First-principles data

compound & space group & system & theory & remark & result \\
\hline
gallium monoarsenide & - & As vacancy, spin magnetic moments of 0 and 1 μB in charge states +3 and +2, respectively & HSE06 + one-dimensional multiphonon theory & one charge is never the lowest (negative U); depends on where the coupling is taken; such values missed their lab check badly, and real capture can be far faster & hole-capture cross section of the +2 charge state at 300 K, direct multiphonon process 1.2e-18 cm²; hole-capture cross section of the +2 charge state at 150 K, direct multiphonon process 2.4e-19 cm²; hole-capture cross section of the +2 charge state at 450 K, direct multiphonon process 2e-18 cm²; hole trapping coefficient at 300 K via direct multiphonon emission, trap charge state +2 prior to capture 1.8e-11 cm³/s; thermal activation energy of σp near 300 K, hole capture by the defect in charge state +2 0.04 eV \\
polar o-ZrO2 with 6.25% of the cations replaced by La and 1.56% of the O sites left vacant as compensation & - & (111) film, +1% biaxial strain, Zr30La2O63 SQS cell, single domain, axis 1 = long axis, axis 3 ∥ P (fluorite reference) & DFT (PBEsol) & not checked against measurements & C44 73 GPa; C55 64 GPa; C66 94 GPa \\
Ga dangling bond with two As and one O back-bond near the Al2O3/Ga-terminated GaAs(001) interface & - & 0.8 Å into the GaAs from interface 1, the upper cation-terminated (001) face of GaAs against Al2O3, total charge 0, reaction: Ga-H + HF → Ga-F + H2 & HSE06 hybrid DFT & one path at one site in one model; the start was held apart, and is no minimum; not checked against measurements & E_rel of the initial state (ref. charge-neutral passivated site alone and free HF) 0.94 eV \\
GaN & P63mc & wurtzite structure, in shear on (11-20) along [0001], other stresses relaxed & r2SCAN meta-GGA & - & relative volume change at 1.4% shear strain 0.0 %; relative volume change at 3.5% shear strain 0.0 %; relative volume change at 7% shear strain -0.1 %; relative volume change at 10.5% shear strain -0.2 %; relative volume change at 14% shear strain -0.4 %; relative volume change at 17.5% shear strain -0.6 % \\
Si0.5Ge0.5(100)-(2×1), with one H on each dimer atom & - & C atom (in CO; bonded to O, and to Si and Ge of the surface) of reacted CO (inserted into a surface Ge-Si bond), coverage 0.82 per nm² & HSE06 ΔSCF on r2SCAN+rVV10 geometries & one random arrangement of the alloy; other products may be lower; less sure, as electrons probably drifted into a level that the hole pulls down & C 1s XPS peak position on a binding-energy scale zeroed at the adsorbate-free surface's vacuum level and calibrated with one measured line 290.42 eV \\
N_O defect in a-In-Ga-Zn-O with a cation ratio of In:Ga:Zn = 2:1:2 & - & O site, d(Ga–O) = 1.82, 1.85 Å and d(Zn–O) = 1.98 Å in the defect-free cell & HSE06 hybrid DFT & a learned potential made the glass; not checked against measurements, and a related check on crystals missed; one site in one model & (-/+) charge transition level above the VBM 1.61 eV \\
monoclinic HfO2 & P21/c & interstitial F next to interstitial H, net spin 1 μB at charge +1 and 0 μB at charge 0 & DD-r2SCAN & the host also self-traps holes; such values missed their lab check & vertical photoionization energy for hole emission from charge state +1 3.16 eV \\
amorphous InGaZnO4 (a-InGaZnO4) & - & Ga atom (bonded to 4 O; 3.26 Å from the defect) at an O vacancy holding one H (charge +1; as H on metal; the missing O was bonded to 3 In and 1 Ga; nearest metals In at 1.9 Å, In at 2.1 Å, Ga at 2.4 Å, In at 2.4 Å and Ga at 3.3 Å) & LAK on r2SCAN geometries & such values missed their lab check; a learned potential made the glass; includes a lasting rearrangement of the glass & C_Q (e²qQ/h) of ⁷¹Ga 20.0 MHz \\